Computed values

ScGaO3 in C2/m / MACE-MPA-0+D3(BJ) (machine-learned potential) (remark: without LO-TO splitting) / maximum zone-center phonon frequency (no LO-TO splitting) 700 cm-1
ZnCd3S2Se2 in P3m1, trigonal, neutral sulfur-site vacancy (V_S) (next to 1 Cd and 3 Zn), 32-atom cell, from the pure elements / DFT (PBE) (remark: doubtful: it includes the strain energy of another functional's geometry) / formation energy E_f 2.61 eV
SnCuO2 in P4mm / PBE+D3(BJ) / unit-cell parameter a 3.845 Å / lattice constant c 4.137 Å
AlGaN2 in Cm, monoclinic, (010)-oriented surface, 7.9 Å film / DFT (PBEsol) / mean NN distance 1.860 Å / film thickness (nucleus to nucleus) 6.378 Å / shortest interatomic distance 1.788 Å
GaInS2 in P6_3mc, hexagonal / r²SCAN+D3(BJ) / atomic volume 23.9 A^3/atom
Al4ZnAg2Pd in Amm2, orthorhombic, (010)-oriented surface, 7.4 Å film / DFT (PBEsol) / workfunction 4.24 eV
Pb2Ag5O6 in P-31m, trigonal, silver-site copper (Cu_Ag) (3-fold site), 1 in 10 / DFT (PBEsol) / substitutional energy -0.27 eV
stolzite (WPbO4) / DFT (r2SCAN) (remark: doubtful: it includes the strain energy of another functional's geometry) / ΔHf -2.09 eV per atom; vs experiment: formation enthalpy = -1121.3 kJ/mol (tetragonal, 298 K)
pyrite-type PdSe2, (001)-oriented surface, 12.5 Å film / DFT (r2SCAN) / surface formation energy 0.27 J/m²
InPt5P in P4/mmm, tetragonal, neutral indium antisite on the phosphorus site (In_P), 28-atom cell, from the pure elements / DFT (PBE) / formation energy E_f 1.93 eV
Ruddlesden-Popper Ba2SnO4 in I4/mmm, (001) surface, 6.6 Å film / DFT (PBE) / EA 0.71 eV
Al2YN3 in P-3m1, trigonal, neutral aluminum antisite on the yttrium site (Al_Y), 24-atom cell, from the pure elements / DFT (LDA) (remark: doubtful: it includes the strain energy of another functional's geometry) / formation energy E_f 1.20 eV
Ga6P5As in Cm, neutral Ga vacancy (site 6 of 6), 36-atom cell / DFT (PBE) (remark: doubtful) / net spin magnetization integrated over the cell 0.332 μ_B / highest spin magnetic moment among all atomic sites 0.037 μ_B
Ge2SiN4 in I-42d, tetragonal, germanium-site gallium (Ga_Ge), 1 in 8 / DFT (PBEsol) / net spin magnetization integrated over the cell 1 μ_B / highest spin magnetic moment among all atomic sites 0.076 μ_B
PdCoSi2 in P2_1, monoclinic, (001)-oriented surface, 13.8 Å film / DFT (PBE) / electronic density of states at the Fermi level N(EF) 0.398 states/eV per atom
Ga2Ca in P6_3/mmc, hexagonal, (10-10)-oriented surface, 3.8 Å film / DFT (r2SCAN) / surface formation energy 1.05 J/m²